Calculated properties

GaAl3Sb3As (Pmm2)
functional: PBE0-1/3
calculated Eg: 2.33 eV